Computed values

compound & space group & case & functional & remark & result \\
\hline
a shorted capacitor of polar (Pca21) Hf0.5Zr0.5O2 (001) between Ti-ended TiN(111) electrodes & - & 8 cation planes thick, ordered alloy, rock-salt TiN strained to fit the film, abrupt single-domain model, polarization counted from cubic fluorite, polarized from bottom to top, with one added H atom between cation planes 7 and 8 from the bottom, one per 79 Å², neutral cell, planes counted from the interface that the polarization points away from & r2SCAN+rVV10 & not checked against measurements; the film became distorted at an interface & out-of-plane polar cation–anion displacement δz in cation plane 2 0.26 Å; out-of-plane polar cation–anion displacement δz in cation plane 3 0.27 Å; out-of-plane polar cation–anion displacement δz in cation plane 4 0.27 Å; out-of-plane polar cation–anion displacement δz in cation plane 5 0.27 Å; out-of-plane polar cation–anion displacement δz in cation plane 6 0.27 Å; out-of-plane polar cation–anion displacement δz in cation plane 7 0.20 Å \\
stepped Si(001)-(2×1) with nonrebonded SB steps, H-terminated except at the reaction site & - & reaction Ga(CH3)3(g) → Ga(CH3)2* + CH3* (dissociative adsorption) at two neighbouring atoms of a step's edge (bare Si and bare Si), lateral cell area of 4.73 nm² & r2SCAN+rVV10 & not checked against measurements & reaction energy ΔE, separated reactants → product -2.89 eV \\
(CH3)3CNH2* → CH3C(CH2)(CH3)NH2* + H* on Cp-precovered Mo(110) (2.3 Cp/nm²) & - & lateral cell area: 1.75 nm² & harmonic transition-state theory on RPBE//rev-vdW-DF2 & may be too fast, as any rise to the separated fragments isn't counted; the reactant is unbound in this method, so this means little & base-10 logarithm of the forward reaction rate constant in s⁻¹ at 200 °C 3.0; base-10 logarithm of the forward reaction rate constant in s⁻¹ at 300 °C 4.6; base-10 logarithm of the forward reaction rate constant in s⁻¹ at 400 °C 5.8 \\
crystalline GaSb (F-43m) containing 6.25 Zn_Ga impurities per hundred Ga sites (1.1×10²¹ cm⁻³) & - & ordered doping with neutral centers, lattice parameters constrained to undoped r2SCAN+rVV10 values, excluding spin-orbit coupling & HSE06 on r2SCAN geometries & not checked against measurements & Ω_cell × rms hole–dopant matrix element Mkk′ for k and k′ 0.73 Å⁻¹ apart at 0.32 eV from the band edge 63 eV Å³ \\
intermediate for Zn-S bond breaking in aqueous HCl etching of ZnS (cluster model Zn(OH)(H2O)2-SH) & - & 3 further explicit waters, etchant at 1 mol/L, its parts already together, a path on which the metal first binds the new group; at this point: with the bond whole and a new group other than water on the metal & B3LYP-D4/C-PCM & - & Zn–S distance to the leaving group 2.306 Å; Zn–Cl bond distance (new bond) 2.278 Å; angle between the newly formed bond and the leaving-group bond 124 degrees \\
a-In–Ga–Zn–O with cation ratio In:Ga:Zn = 1:4:1 & - & Zn atom (neighbours O at 1.91, 2.23 and 2.26 Å; H at 1.73 Å; nearest metal Ga at 2.91 Å; 1.73 Å from the defect) at an O vacancy holding two H (charge 0; as two H on metals; the missing O was bonded to 1 In, 1 Ga and 1 Zn; nearest metals Zn at 2.1 Å, Ga at 2.2 Å, In at 2.6 Å, Ga at 2.8 Å and Zn at 3.1 Å) & r2SCAN & not checked against measurements; a learned potential made the glass; with the core hole its sign may differ & Zn 1s binding energy shift in the initial-state approximation, relative to the Zn mean in the pristine film 0.85 eV; initial-state Zn 1s core-level binding energy shift relative to the same atom in the defect-free structure 0.35 eV \\
SiO2 & P41212 & α-cristobalite structure, in tension along [100], other stresses relaxed & r2SCAN & on a coarse k-mesh that may miss the band edges & bandgap at the r2SCAN peak stress 2.05 eV \\
IGZO (InGaZnO4) & P2/m & N_O-Li_Zn associate, ordered cation arrangement, at the O site with 2 Ga and 2 Zn nearest neighbours, mean distance 1.99 Å, net magnetization 1 μB in charge state +3 and 2 μB in charge state +2, metastable structure in charge state +2 & HSE06 & one charge is never the lowest (negative U) & generalized coordinate change ΔQ, charge states +3/+2 3.91 amu^½ Å; ΔR_max between charge states +3 and +2 0.31 Å \\